First-principles data

At the ωB97M-V/C-PCM//B3LYP-D4 level, the aqueous cleavage of the Ti-O bond of Ti(OH)2F-OTi(OH)3 (a cluster model of TiO2) by HF with H3O⁺ (3 further explicit waters, etchant at 1 mol/L, its parts already together, a path on which the metal first binds the new group) (remark: this method missed its lab check; the metal has fewer neighbors than in many solids, so may react far more easily than its film; the metal may hold too few waters; ωB97M-V's barriers on metals are below measured ones; forms with a further bridge, which can be much lower, were left out) shows a log10 of the pseudo-first-order Eyring rate constant per bond in s⁻¹ at 25 °C and 1 mol/L preassociated etchant of -0.3. According to r2SCAN, Mo on In's site next to interstitial O in bixbyite In2O3 in Ia-3 (charge +1, on the In site with 6 O at 2.13 to 2.23 Å) (remark: such values missed their lab check, which had only other elements) has an initial-state In 3d core-level binding-energy shift relative to the perfect crystal (single atom 2.9 Å from the defect center, lower value of the 2 inequivalent sites at that distance) of 0.29 eV, an initial-state In 3d core-level shift (CLS, binding-energy scale) from pristine bulk for one atom in the shell 2.9 Å from the defect center, higher in value of the shell's 2 site classes of 0.35 eV, an In 3d EB(defective) − EB(pristine) in the initial-state picture for an atom 3.2 Å from the defect centre of 0.59 eV and an In 3d EB(defective) − EB(pristine) in the initial-state picture for an atom 3.8 Å from the defect centre of 0.58 eV.